DFT results

crystal  system  theory  remark  result
α-cristobalite SiO2(101) terminated by 4.9 non-geminal single silanol groups per nm²  reaction O-Ni(EtCp)* + H2O → O-Ni(OH)* + EtCpH (co-reactant's ligand exchange; following O-H* + Ni(EtCp)2 → O-Ni(EtCp)* + EtCpH; the grafted Ni is bonded to one O and one OH of the surface), 1.63 nm² surface cell  rev-vdW-DF2//r2SCAN+rVV10  r2SCAN+rVV10 missed its lab check on barriers; a lower path may exist  transition-state energy relative to the adsorbed state 1.39 eV; transition state energy with respect to the isolated reactants 0.64 eV; reverse activation barrier measured from the adsorbed final state 0.35 eV; maximum uphill energy along the full pathway through desorption, from any state to any later one 1.79 eV
(0001) surface of α-Al2O3, hydroxylated with 15.3 bridging OH per nm²  reaction O-WF5* + H2O → O-WF4(OH)* + HF (co-reactant's ligand exchange; following O-H* + WF6 → O-WF5* + HF; the grafted W is bonded to one O of the surface), 1.37 nm² supercell  HSE06-D3(BJ)//r2SCAN+rVV10  r2SCAN+rVV10 missed its lab check on barriers  transition-state energy above the adsorbed reactants 1.09 eV; E_TS relative to the separated reactants 0.42 eV
Ge(111) with a monolayer of H (one on each outermost Ge atom)  etch step (*Ge)GeH2F + H2O(g) → *GeH + GeH2F(OH)(g) (H2O breaking the last Ge-Ge back bond), 1.25 nm² surface cell  HSE06-D3(BJ)//r2SCAN+rVV10  r2SCAN+rVV10 missed its lab check on barriers  intrinsic activation barrier (referenced to the adsorbed reactants) 1.61 eV; barrier height relative to the separated reactants 1.32 eV; E(TS) − E(adsorbed products) 1.14 eV; largest forward energy span between any two states of the reaction profile, including desorption 1.61 eV
silicon (100)-(2×1) with a single fluorine on each dimer atom  etch step (*O)(*Si)(*SiF)SiF + F(g) → (*O)(*Si)SiF2 + *SiF• (F• breaking the Si-Si dimer bond; O inserted in one of its back bonds), 1.18 nm² surface cell  r2SCAN+rVV10  this method missed its lab check on barriers; no saddle was found; semilocal DFT tends to lower or remove radicals' barriers  activation barrier relative to the initial state 0.00 eV
β-Si3N4(0001) slab with 6.0 NH2 and 6.0 NH surface sites per nm²  reaction N-H* + YCp3 → N-Y(C5H5)2* + CpH (first ligand exchange), 1.50 nm² supercell  r2SCAN+rVV10  this method missed its lab check on barriers  transition-state energy above the adsorbed reactants 1.72 eV; E_TS relative to the separated reactants 0.63 eV; E(TS) − E(adsorbed products) 0.65 eV; maximum rise in energy from any state to a later one on the full reaction and desorption profile 1.75 eV
vitreous ZrO2  reaction Zr-O + H2S → Zr-SH + H-O of one molecule with one Zr-O bond, single reaction site picked for a low TS: breaking bond 2.01 Å, first shell of attacked Zr 6 O, first shell of leaving O 3 Zr, angles to the bond at leaving atom 99° and 151°  rev-vdW-DF2 on r2SCAN+rVV10 geometries  barely checked against measurements; a learned potential made the glass; other bonds change too; probably about 0.2 eV too low, to judge by coupled cluster on molecules; the search is unsure in glasses with a metal; the highest of 2 saddles; includes the molecule's move from another atom, where it may react more easily; next to no barrier is left with zero-point energy; the attacked bond doesn't fully break; a higher saddle may lie on the way  activation energy relative to the molecule's lowest-energy state next to the bond 0.02 eV
hydroxylated m-HfO2(001) surface with 7.6 nm⁻² of bridging OH  reaction O-H* + O-Ta(NMe2)4* → (O)2Ta(NMe2)3* + HNMe2 (later ligand exchange; following O-H* + Ta(NMe2)5 → O-Ta(NMe2)4* + HNMe2; the grafted Ta is bonded to two O and one OH of the surface), 1.06 nm² supercell  rev-vdW-DF2//r2SCAN+rVV10  r2SCAN+rVV10 missed its lab check on barriers; a higher saddle may lie on the way  activation energy E_a 0.27 eV; E(TS) − E(adsorbed products) 1.14 eV
Si0.5Ge0.5(100)-(2×1), with one H on each dimer atom  etch step (*Ge)(*Si)(*SiH)Ge(OH) + H2O(g) + H2O(g) → (*Ge)(*Si)Ge(OH)2 + *SiH2 + H2O(g) (H2O breaking the Ge-Si dimer bond, with a second H2O as the proton's relay), at the Ge that starts bonded to O at 1.81, Si at 2.40, Si at 2.48 and Ge at 2.45 Å, whose 2.48 Å bond breaks, 1.22 nm² cell  rev-vdW-DF2//r2SCAN+rVV10  r2SCAN+rVV10 missed its lab check on barriers; a higher saddle may lie on the way; a lower path may exist; one random arrangement of the alloy; the saddle covers only part of the step  intrinsic activation barrier (referenced to the adsorbed reactants) 1.40 eV; barrier height relative to the separated reactants 0.49 eV; E(TS) − E(adsorbed products) 1.16 eV